{"compound": "yttrium tungsten nitride (YWN3)", "space_group": "R3c, rhombohedral", "system": "at 5 GPa", "method": "hybrid DFT (HSE06)", "calculated Eg [eV]": 2.49}
{"compound": "MoO3-II", "expt.": "MoO3 (Pnma): band gap = 2.9 eV", "method": "hybrid DFT (HSE06)", "calculated Eg [eV]": 3.30}
{"compound": "calcium fluoride (CaF2)", "space_group": "Pnma, orthorhombic", "expt.": "CaF2 (Fm-3m): band gap = 11.8 eV", "method": "r²SCANh", "calculated Eg [eV]": 9.71}
{"compound": "cesium bismuth sulfide (CsBiS2)", "space_group": "R3m, rhombohedral", "expt.": "CsBiS2 (γ): band gap = 1.1 eV", "method": "hybrid DFT (HSE06)", "calculated Eg [eV]": 1.85}